Calculated properties

When a slab cut parallel to the (110) plane of CuRuZn2 (t ≈ 8 Å, outermost Cu atoms replaced with Ag) is calculated with hybrid DFT (HSE06), the DOS near E_F (about ±0.2 eV) is 0.220 states/eV per atom.

When the (100) surface of Cu8GaAl2 [P-1] (7.1 Å film) is calculated with hybrid DFT (HSE06) (remark: doubtful), the DOS near E_F (about ±0.2 eV) is 0.316 states/eV per atom.

We ran DFT (LDA) on a (101)-oriented surface of CaGeTa [P4/nmm, tetragonal] (14.3 Å thick) and found that its DOS near E_F (about ±0.2 eV) is 0.633 states/eV per atom.

When a slab cut parallel to the (110) plane of AgTi4Zn (t ≈ 8 Å, outermost Ag atoms replaced with Li) is calculated with HSEsol, the DOS near E_F (about ±0.2 eV) is 0.419 states/eV per atom, the spin polarization near the Fermi level is 7.25 % and the maximum atom-resolved spin moment is 1.273 μB.